indium(I) bromide (010) [Cmcm, orthorhombic] (6.0-Å-thick slab) was studied in DFT (PBEsol), where its surface energy equals 0.13 J/m².
PtTe (10-11) [R-3m, rhombohedral] (6.8-Å-thick slab) was studied in DFT (PBEsol), where its surface energy equals 0.67 J/m².
Within vdW-DF2, Al2NiCo (001) [P21, monoclinic] (18.3-Å-thick slab) (remark: doubtful: it includes the strain energy of another functional's geometry) is found to have a surface energy of 2.00 J/m².
Within DFT (PBEsol), Si2CGe (11-20) [P3m1, trigonal] (6.8-Å-thick slab) is found to have a surface energy of 0.50 J/m².
Within revPBE, rock-salt yttrium antimonide (001) [Fm-3m, cubic] (15.5-Å-thick slab) (remark: doubtful: it includes the strain energy of another functional's geometry) is found to have a surface energy of 0.46 J/m².
Within DFT (PBE), SnGeO4 (100) [P-421m, tetragonal] (9.2-Å-thick slab) (remark: doubtful: it includes the strain energy of another functional's geometry) is found to have a surface energy of 0.88 J/m².
Within SCAN, the (111) surface of Fe [Fm-3m] (17.7 Å film) (remark: doubtful: it includes the strain energy of another functional's geometry) is found to have a surface energy of 3.06 J/m². In the lab, Fe (phase not stated) shows a mean surface energy of 2.1 J/m² (generally measured just below melting point).
The (10-10) surface of LiC6 [P6/mmm] (3.7 Å film) was studied in DFT (PBE), where its surface energy equals 3.48 J/m².
Within PW91, ZrGeTe4 (110) [Cmc21, orthorhombic] (11.6-Å-thick slab) (remark: doubtful: it includes the strain energy of another functional's geometry) is found to have a surface energy of 0.55 J/m².
cubic barium chloride (111) [Fm-3m, cubic] (12.8-Å-thick slab) was studied in DFT (PBE), where its surface energy equals 0.17 J/m².
β-molybdenum monoboride (001) [Cmcm, orthorhombic] (7.7-Å-thick slab) was studied in CHGNet 0.3.0 (machine-learned potential), where its surface energy equals 2.11 J/m².
Within SevenNet-l3i5 (machine-learned potential), Ti2PBr (11-20) [P-6m2, hexagonal] (8.4-Å-thick slab) is found to have a surface energy of 1.06 J/m².